Calculations on tetragonal MgNiRh4Al2 in P4/mmm, tetragonal with r2SCAN yield an electrons per atom (filled shells, Ni 3d) of 8.6, a band centre from the Fermi level (filled shells, Ni 3d) of -2.52 eV, an electrons per atom (filled shells, Rh 4d) of 8.5, a band centre from the Fermi level (filled shells, Rh 4d) of -2.69 eV, an electrons per atom (filled shells, Al 3p) of 2.2 and a band centre from the Fermi level (filled shells, Al 3p) of -3.71 eV. Calculations on monoclinic NaPb2CeS4 in P2/m, monoclinic with r²SCAN+rVV10 yield an electrons per atom (filled shells, S 3p) of 4.7 and a band centre from the valence band top (filled shells, S 3p) of -3.07 eV. Calculations on La8Sb3PTe4 in R-3m with r²SCAN+rVV10 yield an electrons per atom (filled shells, La 5d) of 2.1, an electrons per atom (filled shells, La 4f) of 0.2, a band centre from the Fermi level (filled shells, La 4f) of -2.08 eV, an electrons per atom (filled shells, Sb 5s) of 1.5, a band centre from the Fermi level (filled shells, Sb 5s) of -9.26 eV and an electrons per atom (filled shells, Sb 5p) of 3.7. With r2SCAN, we obtain for tetragonal La2MgIr3Si4 in P-4m2, tetragonal an electrons per atom (filled shells, Si 3p) of 2.9 and a band centre from the Fermi level (filled shells, Si 3p) of -3.44 eV. With r2SCAN, we obtain for tetragonal Y2MnNi4Ge3 in P-4m2, tetragonal an electrons per atom (filled shells, Ge 4s) of 1.4, a band centre from the Fermi level (filled shells, Ge 4s) of -9.29 eV, an electrons per atom (filled shells, Ge 4p) of 3.3 and a band centre from the Fermi level (filled shells, Ge 4p) of -3.44 eV. With r²SCAN+rVV10, we obtain for Zn2SbBr in I-42d an electrons per atom (filled shells, Br 4p) of 5.6 and a band centre from the valence band top (filled shells, Br 4p) of -3.88 eV. Calculations on monoclinic C12H9BrO in Cc, monoclinic with r²SCAN+rVV10 yield an electrons per atom (filled shells, C 2p) of 2.8, a band centre from the valence band top (filled shells, C 2p) of -4.79 eV, an electrons per atom (filled shells, H 1s) of 0.7, a band centre from the valence band top (filled shells, H 1s) of -5.86 eV, an electrons per atom (filled shells, O 2p) of 4.3 and a band centre from the valence band top (filled shells, O 2p) of -5.14 eV. With r2SCAN, we obtain for monoclinic La2MoN4 in P2_1/c, monoclinic an electrons per atom (filled shells, La 5d) of 1.3, a band centre from the valence band top (filled shells, La 5d) of -2.34 eV, an electrons per atom (filled shells, La 4f) of 0.2, a band centre from the valence band top (filled shells, La 4f) of -1.41 eV, an electrons per atom (filled shells, Mo 4d) of 3.8 and a band centre from the valence band top (filled shells, Mo 4d) of -3.53 eV. With r2SCAN, we obtain for monoclinic Mo6Fe11C5 in C2/m, monoclinic an electrons per atom (filled shells, Mo 4d) of 5.2, a band centre from the Fermi level (filled shells, Mo 4d) of -3.25 eV, an electrons per atom (filled shells, Fe 3d) of 6.6, a band centre from the Fermi level (filled shells, Fe 3d) of -2.94 eV, an electrons per atom (filled shells, C 2p) of 3.4 and a band centre from the Fermi level (filled shells, C 2p) of -5.28 eV. With r²SCAN+rVV10, we obtain for WO2Cl2 in Pmc21 an electrons per atom (filled shells, W 5d) of 3.2, a band centre from the valence band top (filled shells, W 5d) of -3.97 eV, an electrons per atom (filled shells, O 2p) of 4.7, a band centre from the valence band top (filled shells, O 2p) of -3.16 eV, an electrons per atom (filled shells, Cl 3p) of 5.3 and a band centre from the valence band top (filled shells, Cl 3p) of -1.08 eV. Calculations on triclinic NbTeS4 in P-1, triclinic with r²SCAN+rVV10 yield an electrons per atom (filled shells, Nb 4d) of 4.0, an electrons per atom (filled shells, Te 5s) of 1.9, a band centre from the valence band top (filled shells, Te 5s) of -11.42 eV, an electrons per atom (filled shells, Te 5p) of 3.6, a band centre from the valence band top (filled shells, Te 5p) of -3.43 eV and an electrons per atom (filled shells, S 3p) of 4.3. With r2SCAN, we obtain for tetragonal Mg2ZrPd9 in P4/mmm, tetragonal an electrons per atom (filled shells, Zr 4d) of 2.8, a band centre from the Fermi level (filled shells, Zr 4d) of -3.05 eV, an electrons per atom (filled shells, Pd 4d) of 9.4 and a band centre from the Fermi level (filled shells, Pd 4d) of -2.65 eV.